compound	space group	case	theory	remark	result
1T-ZrTe$_2$	P-3m1	calcium-on-zirconium substitution, sublattice concentration 1/9	DFT (r2SCAN)	doubtful: it includes the strain energy of another functional's geometry	substitutional energy 0.50 eV
Ti2Pd5	P-1	neutral Pd vacancy (next to 8 Pd and 4 Ti), 28-atom cell, Pd-rich	PET-MAD-S 1.6 (machine-learned potential)	-	defect formation energy 2.24 eV
ordered Hf$_{0.2}$Ti$_{0.8}$Se$_{1.6}$Te$_{0.4}$	P-3m1	aluminum-on-titanium substitution (site 1 of 2), sublattice concentration 1/12	r2SCAN+rVV10	-	mean density of states in a window of roughly ±0.4 eV centred on E$_F$ 0.322 states/eV per atom
RhAg$_3$Zn$_4$	P4/mmm	(110) surface, 10.8 Å thick film	r2SCAN+D3(BJ)-ATM	-	work function φ 4.58 eV
TiPdZn$_2$	F-43m	-	WC	-	mean density of states in a window of roughly ±0.4 eV centred on E$_F$ 0.487 states/eV per atom
BaNiPtP$_3$	P2$_1$/c	-	WC	doubtful: it includes the strain energy of another functional's geometry	formation energy from the elements -0.79 eV/atom
Co$_2$AuSe$_4$	I4$_1$/amd	tellurium-on-selenium substitution, sublattice concentration 1/16	DFT (r2SCAN)	-	substitutional energy 0.35 eV
ZrNb2Pt	Ama2	-	DFT (PBEsol)	-	cell volume per atom 17.7 Å³ per atom